The B$_{\mathrm{O}}$ defect in bixbyite In$_2$O$_3$ (q = +5, B relaxed into a vacancy–B_i-like complex, phonon–electron scattering omitted, n$_{def}$ = 1 × 10^20 cm^-3) was studied in r2SCAN + T-matrix and Boltzmann transport (remark: this method missed its lab check on dopants that give free carriers; the defect's scattering is probably a little low), where its lattice thermal conductivity at 200 K equals 12.3 W/(m K), its lattice thermal conductivity at 400 K equals 6.87 W/(m K) and its lattice thermal conductivity at 600 K equals 5.03 W/(m K).

Within r2SCAN + T-matrix and Boltzmann transport, the Y$_{\mathrm{B}}$ defect in cubic BAs [F-43m, #216] (charge state +2, off-center Y, free-carrier scattering neglected, defect concentration 1×10²⁰ cm⁻³) (remark: this method missed its lab check on dopants that give free carriers; rough, as its electronic state depends on the k-points; sensitive to a small gap between the defect's levels) is found to have a lattice thermal conductivity at 200 K of 103 W/(m K), a lattice thermal conductivity at 400 K of 70.8 W/(m K) and a lattice thermal conductivity at 600 K of 58.8 W/(m K).

Within PBEsol (partly with r2SCAN force constants) + T-matrix and Boltzmann transport, the Re$_{\mathrm{Mg}}$ defect in MgO (defect charge +2, spin moment 3 μ$_B$, concentration 1·10²⁰ cm⁻³, neglecting scattering by free electrons and holes) (remark: the same calculation in r2SCAN missed its lab check on dopants that give free carriers; the defect's scattering is probably a little low; leaves out scattering by the defect's spin or reorientation) is found to have a lattice thermal conductivity at 200 K of 47.3 W/(m K), a lattice thermal conductivity at 400 K of 28.3 W/(m K) and a lattice thermal conductivity at 600 K of 19.3 W/(m K).

The Cd$_{\mathrm{Ga}}$ defect in beta-Ga$_2$O$_3$ [C2/m, #12] (octahedral Ga site, -1 charge state, free-carrier scattering neglected, defect concentration 1×10²⁰ cm⁻³, directionally averaged) was studied in r2SCAN + T-matrix and Boltzmann transport (remark: this method missed its lab check on dopants that give free carriers; the defect's scattering is probably a little low), where its lattice thermal conductivity at 200 K equals 23.3 W/(m K), its lattice thermal conductivity at 400 K equals 11.5 W/(m K) and its lattice thermal conductivity at 600 K equals 7.76 W/(m K).

Within r2SCAN + T-matrix and Boltzmann transport, the Se$_{\mathrm{C}}$ defect in C [Fd-3m, #227] (1 × 10²⁰ cm⁻³ defects in the +1 charge state, 1 unpaired electron each, excluding scattering by free carriers) (remark: this method missed its lab check on dopants that give free carriers; leaves out scattering by the defect's spin or reorientation) is found to have a lattice thermal conductivity at 200 K of 583 W/(m K), a lattice thermal conductivity at 400 K of 352 W/(m K) and a lattice thermal conductivity at 600 K of 333 W/(m K).

Within HSE06 (partly with r2SCAN force constants) + T-matrix and Boltzmann transport, the Ta$_{\mathrm{Al}}$ defect in AlN (1×10²⁰ defects per cm³ in the +1 charge state, 1 unpaired spin each, without phonon-carrier scattering, isotropic average) (remark: the same calculation in r2SCAN missed its lab check on dopants that give free carriers; the defect's scattering is probably a little low; leaves out scattering by the defect's spin or reorientation; from a small supercell, whose images affect the defect strongly; the force constants are rough) is found to have a lattice thermal conductivity at 200 K of 123 W/(m K), a lattice thermal conductivity at 400 K of 85.6 W/(m K) and a lattice thermal conductivity at 600 K of 64.8 W/(m K).

Within PBEsol (partly with r2SCAN force constants) + T-matrix and Boltzmann transport, the P$_{\mathrm{O}}$ defect in baddeleyite-type HfO$_2$ (threefold-coordinated O site, charge state +1, P relaxed off-site into an interstitial–vacancy-like configuration, free-carrier scattering neglected, defect concentration 1×10²⁰ cm⁻³, directionally averaged) (remark: the same calculation in r2SCAN missed its lab check on dopants that give free carriers; the defect's scattering is probably a little low; the host's anharmonic force constants fit less well than usual) is found to have a lattice thermal conductivity at 200 K of 14.2 W/(m K), a lattice thermal conductivity at 400 K of 7.75 W/(m K) and a lattice thermal conductivity at 600 K of 5.54 W/(m K).

The Pt$_{\mathrm{Al}}$ defect in corundum (Al$_2$O$_3$) (1E20 defects/cm3 of charge -3, Pt relaxes away from the ideal site, no phonon scattering by carriers, direction-averaged) was studied in HSE06 (partly with r2SCAN force constants) + T-matrix and Boltzmann transport (remark: the same calculation in r2SCAN missed its lab check on dopants that give free carriers; the defect's scattering is probably a little low; may not be converged in the phonon mesh), where its lattice thermal conductivity at 200 K equals 25.9 W/(m K), its lattice thermal conductivity at 400 K equals 15.8 W/(m K) and its lattice thermal conductivity at 600 K equals 11.8 W/(m K).